the reaction Rh(Me-amd)(CO)2* → Rh(CO)2* + Me-amd* on Rh(111) precovered with 1.9 Me-amd per nm², 1.57 nm² cell, Me-amd: N,N'-dimethylacetamidinate by RPBE//rev-vdW-DF2 (remark: the saddle has no imaginary mode on a rigid slab; the saddle is mainly another motion than the bond's breaking) => activation barrier from the adsorbed reactant 0.02 eV, energy of the transition state relative to the gas-phase reactant 0.01 eV